First-principles data

Q: What does transition-state theory on RPBE with r2SCAN+rVV10's prefactor give for a single Cu adatom on Ga-substituted Al(111) (Ga in 1/4 of the top layer) (remark: not checked against measurements; the adatom is metastable, as it's lower once it enters or rearranges the surface; the added element's arrangement is assumed; the prefactor is assumed, and may be tenfold off)?
A: The atomic exchange rate per path, adatom with surface atom, at 25 °C is 3e+09 s⁻¹, the atomic exchange rate per path, adatom with surface atom, at 100 °C is 1.2e+10 s⁻¹, the atomic exchange rate per path, adatom with surface atom, at 250 °C is 5.6e+10 s⁻¹ and the atomic exchange rate per path, adatom with surface atom, at 400 °C is 1.3e+11 s⁻¹.

Q: What does transition-state theory on RPBE give for a single vanadium atom on the (100) face of nickel (remark: the same calculation in r2SCAN+rVV10 missed its lab check on barriers; functionals disagree on its spin; the prefactor is assumed, and may be tenfold off)?
A: The atomic exchange rate per path, adatom with surface atom, at 25 °C is 0.77 s⁻¹, the atomic exchange rate per path, adatom with surface atom, at 100 °C is 270 s⁻¹, the atomic exchange rate per path, adatom with surface atom, at 250 °C is 220000 s⁻¹ and the atomic exchange rate per path, adatom with surface atom, at 400 °C is 8.8e+06 s⁻¹.